Calculated properties

HSE12s gives V3PdN (Pm-3m) a volume of 12 Å³ per atom.

r²SCAN+SOC predicts that As4Sc7Zr (I-42m) has a volume of 20 Å³ per atom.

PET-OMat-S (machine-learned potential) gives AgNiSc2 (Fm-3m) a volume of 18 Å³ per atom.

r²SCAN+D3(BJ) predicts that BaF6VZn (P312) has a volume of 16 Å³ per atom.